DFT results

1. Al3 Cu1 (Pm3̄m): PBE (remark: doubtful: it includes the strain energy of another functional's geometry) mixing enthalpy (reference states: Al and Cu, both in space group Fm3̄m) -41.56 meV atom⁻¹